Calculated properties

trigonal PaVSiO6 [P312] / DFT-r2SCAN / net moment 0.0 μB/atom
monoclinic Y2AgGe2 [C2/m] / DFT-r2SCAN / net moment 0.1 μB/atom
Ba2CeNpO6 [Fm-3m] / r²SCAN+U / net moment 0.3 μB/atom
K3CeNp2Te6 [C2/m] / r²SCAN+rVV10 / net moment 0.8 μB/atom
Cr3S4-type tricobalt tetraselenide / DFT-r2SCAN / net moment 0.0 μB/atom
trigonal Nb3Se2S4 [P3m1] / r²SCAN+rVV10 / net moment 0.3 μB/atom
monoclinic Cs2PuO2Br4 [C2/m] / r²SCAN+rVV10 / net moment 0.2 μB/atom
tetragonal Nb2Mn [I4/mmm] / DFT-r2SCAN / net moment 0.0 μB/atom
MnCuAu2 [Fm-3m] / DFT-r2SCAN / net moment 0.0 μB/atom
tetragonal Ti2MoNi9 [P4/mmm] / DFT-r2SCAN / net moment 0.2 μB/atom
monoclinic Tl2AcPuO6 [C2/m] / r²SCAN+U / net moment 0.0 μB/atom
monoclinic Y5Pt [C2/m] / DFT-r2SCAN / net moment 0.2 μB/atom
U(HPO3)2 [P-3m1] / r²SCAN+rVV10 / net moment 0.0 μB/atom
trigonal AcCoTcO6 [P312] / r²SCAN+U / net moment 0.0 μB/atom
Ta3FeAl2C [Fd-3m] / DFT-r2SCAN / net moment 0.0 μB/atom
orthorhombic Nb4Mn3Ru [Pmmm] / DFT-r2SCAN / net moment 0.0 μB/atom